Compound, Symmetry, Functional, Shear modulus [GPa], Young's modulus [GPa], Poisson ratio, Density [g/cm³], Hydrostatic bulk modulus [GPa], Universal anisotropy index, experimental value
WCrB2, "I41md, no. 109", DFT (r2SCAN), 212, 509, 0.20, 11.3, 285, 0.14, -
ZrTiMnIr, "F-43m, no. 216", DFT (r2SCAN), 90.4, 236, 0.31, 10.4, 202, 0.42, -
Sc2CoZn3, "R-3m, no. 166", DFT (r2SCAN), 58.6, 147, 0.26, 6.06, 100, 0.22, -
Nb5CrRu4, P4/mmm, DFT (r2SCAN), 79.8, 215, 0.35, 9.79, 233, 0.29, -
La3Co2Si3, "P21/m, no. 11", DFT (r2SCAN), 30.9, 78.5, 0.27, 6.01, 53.6, 0.77, -
Ca5MgZn2, "I4/mcm, no. 140", DFT (r2SCAN), 10.2, 27.1, 0.33, 2.34, 25.8, 1.0, -
YScPd2Ga2, "P-3m1, no. 164", DFT (r2SCAN), 38.8, 103, 0.33, 7.22, 94.2, 0.55, -
Ti6Rh2Al, C2/m, DFT (r2SCAN), 61.1, 160, 0.31, 6.11, 139, 0.40, -
Ti3Pd4P4, Pm, DFT (r2SCAN), 65.4, 172, 0.32, 6.84, 154, 0.32, -
Mo3Te4, "R-3, no. 148", DFT (r2SCAN), 14.2, 37.7, 0.33, 7.17, 36.6, 13, -
NiPd2Sb2, "Ibam, no. 72", DFT (r2SCAN), 39.4, 106, 0.35, 9.59, 115, 0.71, -
SrSn3Br8, "R-3m, no. 166", r²SCAN+rVV10, 7.3, 19.2, 0.31, 4.35, 16.0, 0.61, -
MoGa4, Im-3m, DFT (r2SCAN), 68.1, 166, 0.22, 6.27, 98.7, 0.48, -
Hf2TiInC, "P4/mmm, no. 123", DFT (r2SCAN), 85.5, 215, 0.26, 10.2, 150, 0.17, -
Mn4GaC2As, "P-6m2, no. 187", DFT (r2SCAN), 93.5, 234, 0.25, 7.08, 156, 0.00, -
Ta12WO33, "C2, no. 5", DFT (r2SCAN), 79.6, 209, 0.32, 7.53, 189, 1.3, -
ZrTiRh6, P63/mmc, DFT (r2SCAN), 110, 286, 0.30, 10.8, 238, 0.22, -
Ba4AlNbO8, "Cmmm, no. 65", DFT (r2SCAN), 53.0, 137, 0.29, 6.18, 110, 0.39, -
CaPt6Ga4, "P-6m2, no. 187", DFT (r2SCAN), 51.6, 141, 0.36, 13.7, 171, 0.06, -
HfCuZn11, "C2/m, no. 12", DFT (r2SCAN), 65.7, 165, 0.26, 8.63, 113, 0.24, -
Pd2PtGa, Fmmm, DFT (r2SCAN), 48.5, 134, 0.38, 13.4, 186, 0.53, -
Y3AuO, "Cmcm, no. 63", DFT (r2SCAN), 43.1, 111, 0.29, 7.50, 90.2, 0.15, -
Hf2AsN, "R3m, no. 160", DFT (r2SCAN), 125, 306, 0.23, 12.1, 187, 0.13, -
KMn(CN)3, "P21/c, no. 14", DFT (r2SCAN), 12.4, 32.1, 0.30, 2.28, 26.3, 2.1, -
CaPdP, "I41md, no. 109", DFT (r2SCAN), 36.4, 96.4, 0.33, 4.99, 89.7, 0.13, -
Ba3P4O13, P1, DFT (r2SCAN), 25.0, 65.0, 0.30, 4.05, 51.4, 1.5, Ba3P4O13 (phase not stated): density = 4.1 g/cm³ (Eu-doped)
Ni3B, "P21/m, no. 11", DFT (r2SCAN), 68.2, 186, 0.37, 8.33, 232, 1.4, Ni3B (Pnma): density = 8.19 g/cm³ (X-ray)
Y7Ta3O18, "P-1, no. 2", DFT (r2SCAN), 87.8, 225, 0.28, 6.76, 168, 0.32, -
Zr4Ru2In5, "P2/m, no. 10", DFT (r2SCAN), 51.3, 131, 0.28, 8.12, 99.6, 0.42, -
Pr3OsI3, "P21/m, no. 11", r²SCAN+rVV10, 16.4, 41.1, 0.25, 6.64, 27.2, 0.51, -
Sc6GeTe5, "C2/m, no. 12", DFT (r2SCAN), 37.7, 94.8, 0.26, 5.45, 65.0, 0.54, -
Mg4PtSn3, P4/mmm, DFT (r2SCAN), 12.3, 34.4, 0.40, 6.31, 57.8, 0.43, -